First-principles data

At the DFT-r2SCAN level, Fe₂TcTl [I4/mmm] shows a mean surface energy of the equilibrium shape of 0.91 J/m², a share of the equilibrium shape on its main form of face of 60 %, a flatness of the equilibrium shape of 2.83, an elongation of the equilibrium shape of 1 and a formation energy of a 5 nm particle of 0.354 eV per atom.

At the DFT-r2SCAN level, Tl₂NbV₅O₁₆ [P2₁/m] shows a mean surface energy of the equilibrium shape of 0.20 J/m², a share of the equilibrium shape on its main form of face of 61 % and a formation energy of a 5 nm particle of -2.345 eV per atom.

At the DFT-r2SCAN level, Hf₂Nb₄Ge₆Sb₅Te [P4mm] shows a mean surface energy of the equilibrium shape of 0.62 J/m², a share of the equilibrium shape on its main form of face of 66 %, a flatness of the equilibrium shape of 4.13, an elongation of the equilibrium shape of 1, a sphericity of the equilibrium shape of 0.67 and a formation energy of a 5 nm particle of -0.299 eV per atom.

According to DFT-r2SCAN, gallium vanadate [C2/m] has a mean surface energy of the equilibrium shape of 0.60 J/m², a share of the equilibrium shape on its main form of face of 41 %, a flatness of the equilibrium shape of 1.48, an elongation of the equilibrium shape of 1.03, a sphericity of the equilibrium shape of 0.85 and a formation energy of a 5 nm particle of -2.248 eV per atom.

At the DFT-r2SCAN level, CsYRu4Ge2As2 [P4/mmm] shows a mean surface energy of the equilibrium shape of 0.69 J/m², a share of the equilibrium shape on its main form of face of 66 %, a flatness of the equilibrium shape of 4.02, an elongation of the equilibrium shape of 1, a sphericity of the equilibrium shape of 0.68 and a formation energy of a 5 nm particle of -0.457 eV per atom.

At the r²SCAN+rVV10 level, KTa₃Si₆N₁₂ [P-62m] shows a mean surface energy of the equilibrium shape of 0.99 J/m², a share of the equilibrium shape on its main form of face of 68 %, a flatness of the equilibrium shape of 4.06, an elongation of the equilibrium shape of 1, a sphericity of the equilibrium shape of 0.66 and a formation energy of a 5 nm particle of -1.139 eV per atom.

At the r²SCAN+rVV10 level, InZrTe [P4/nmm] shows a mean surface energy of the equilibrium shape of 0.89 J/m², a share of the equilibrium shape on its main form of face of 40 %, a flatness of the equilibrium shape of 1.55, an elongation of the equilibrium shape of 1, a sphericity of the equilibrium shape of 0.88 and a formation energy of a 5 nm particle of -0.539 eV per atom.

According to DFT-r2SCAN, CdAl₂B₃ [P-3m1] has a mean surface energy of the equilibrium shape of 0.55 J/m², a share of the equilibrium shape on its main form of face of 66 %, a flatness of the equilibrium shape of 4.24, an elongation of the equilibrium shape of 1, a sphericity of the equilibrium shape of 0.67 and a formation energy of a 5 nm particle of 0.098 eV per atom.

At the r²SCAN+rVV10 level, orthorhombic Bi2Se3 [Pnma] shows a mean surface energy of the equilibrium shape of 0.35 J/m², a share of the equilibrium shape on its main form of face of 41 %, a flatness of the equilibrium shape of 1.36, an elongation of the equilibrium shape of 1.41, a sphericity of the equilibrium shape of 0.85 and a formation energy of a 5 nm particle of -0.341 eV per atom.

At the DFT-r2SCAN level, KBaFe₃Co₃ [Amm2] shows a mean surface energy of the equilibrium shape of 0.49 J/m², a share of the equilibrium shape on its main form of face of 52 %, a flatness of the equilibrium shape of 1.05, an elongation of the equilibrium shape of 2.27, a sphericity of the equilibrium shape of 0.84 and a formation energy of a 5 nm particle of 0.676 eV per atom.

According to DFT-r2SCAN, ZnSc₃Ga₃O₁₀ [P2/m] has a mean surface energy of the equilibrium shape of 0.78 J/m², a share of the equilibrium shape on its main form of face of 59 %, a flatness of the equilibrium shape of 2.57, an elongation of the equilibrium shape of 1.02, a sphericity of the equilibrium shape of 0.74 and a formation energy of a 5 nm particle of -2.720 eV per atom.

At the DFT-PBEsol level, SrY₃Si₄ [Pmmn] shows a mean surface energy of the equilibrium shape of 0.69 J/m², a share of the equilibrium shape on its main form of face of 56 %, a flatness of the equilibrium shape of 2.54, an elongation of the equilibrium shape of 1.25, a sphericity of the equilibrium shape of 0.75 and a formation energy of a 5 nm particle of -0.654 eV per atom.

At the DFT-r2SCAN level, CaFe₂Ni₃ [P6/mmm] shows a mean surface energy of the equilibrium shape of 1.82 J/m², a share of the equilibrium shape on its main form of face of 29 %, a flatness of the equilibrium shape of 1, an elongation of the equilibrium shape of 1.16, a sphericity of the equilibrium shape of 0.97 and a formation energy of a 5 nm particle of 0.124 eV per atom.

According to r²SCAN+rVV10, Pb₃Ti₂O₇ [Cmc2₁] has a mean surface energy of the equilibrium shape of 0.57 J/m², a share of the equilibrium shape on its main form of face of 55 % and a flatness of the equilibrium shape of 2.25.

At the DFT-r2SCAN level, Mg7Nb2O6N3 [P-3m1] shows a mean surface energy of the equilibrium shape of 1.05 J/m², a share of the equilibrium shape on its main form of face of 100 %, a flatness of the equilibrium shape of 1.01, an elongation of the equilibrium shape of 1, a sphericity of the equilibrium shape of 0.81 and a formation energy of a 5 nm particle of -2.276 eV per atom.

At the DFT-r2SCAN level, Ba₇Ru₄O₁₅Cl₂ [R-3m] shows a mean surface energy of the equilibrium shape of 0.36 J/m², a share of the equilibrium shape on its main form of face of 67 %, a flatness of the equilibrium shape of 3.68, an elongation of the equilibrium shape of 1, a sphericity of the equilibrium shape of 0.67 and a formation energy of a 5 nm particle of -2.210 eV per atom.

According to DFT-r2SCAN, CoV₂O₄ [Fd-3m] has a mean surface energy of the equilibrium shape of 1.45 J/m², a flatness of the equilibrium shape of 1, an elongation of the equilibrium shape of 1, a sphericity of the equilibrium shape of 0.95 and a formation energy of a 5 nm particle of -2.139 eV per atom.

According to DFT-r2SCAN, Ru₂GaGe [Fm-3m] (face: (3 2 0)) has a mean surface energy of the equilibrium shape of 1.69 J/m², a flatness of the equilibrium shape of 1, an elongation of the equilibrium shape of 1, a sphericity of the equilibrium shape of 0.92, a formation energy of a 5 nm particle of -0.117 eV per atom and a share of the equilibrium shape on {320} of 0.0 %.

At the DFT-r2SCAN level, Pt₄Si₇ [P6₃/mmc] shows a mean surface energy of the equilibrium shape of 1.04 J/m², a share of the equilibrium shape on its main form of face of 48 %, a flatness of the equilibrium shape of 1.05, an elongation of the equilibrium shape of 1, a sphericity of the equilibrium shape of 0.92 and a formation energy of a 5 nm particle of -0.346 eV per atom.

According to r²SCAN+rVV10, BaNd₁₈Te₂₁ [P-62m] has a mean surface energy of the equilibrium shape of 0.57 J/m², a share of the equilibrium shape on its main form of face of 49 %, a flatness of the equilibrium shape of 1.85, an elongation of the equilibrium shape of 1, a sphericity of the equilibrium shape of 0.84 and a formation energy of a 5 nm particle of -1.529 eV per atom.

At the r²SCAN+rVV10 level, La2Te3 [Fddd] shows a mean surface energy of the equilibrium shape of 0.47 J/m², a share of the equilibrium shape on its main form of face of 46 %, a flatness of the equilibrium shape of 1.08, an elongation of the equilibrium shape of 1.02, a sphericity of the equilibrium shape of 0.86 and a formation energy of a 5 nm particle of -1.619 eV per atom.

According to DFT-r2SCAN, thallium metaborate [P-1] has a mean surface energy of the equilibrium shape of 0.13 J/m², a share of the equilibrium shape on its main form of face of 35 %, a flatness of the equilibrium shape of 1.46, an elongation of the equilibrium shape of 1.31, a sphericity of the equilibrium shape of 0.82 and a formation energy of a 5 nm particle of -1.917 eV per atom.

At the DFT-r2SCAN level, Ag₂Ge₁₃O₂₄ [P2₁/c] shows a mean surface energy of the equilibrium shape of 0.47 J/m², a share of the equilibrium shape on its main form of face of 73 %, a flatness of the equilibrium shape of 4.39, an elongation of the equilibrium shape of 1.25, a sphericity of the equilibrium shape of 0.60 and a formation energy of a 5 nm particle of -1.581 eV per atom.

At the r²SCAN+rVV10 level, CsC₄Bi₂Se [P2/m] shows a mean surface energy of the equilibrium shape of 0.43 J/m², a share of the equilibrium shape on its main form of face of 74 %, a flatness of the equilibrium shape of 5.42, an elongation of the equilibrium shape of 1.04, a sphericity of the equilibrium shape of 0.59 and a formation energy of a 5 nm particle of -0.149 eV per atom.